| compound | case | method | remark | effective CN of Lu atoms | maximum displacement of lutetium atoms from their ideal sites [Å] | maximum displacement of oxygen atoms from their ideal sites [Å] |
|---|---|---|---|---|---|---|
| LaLuO3 perovskite | (111) film at 0% biaxial strain, space group Pnma | r²SCAN+rVV10 | not checked against measurements | 6 | 0.00 | 0.72 |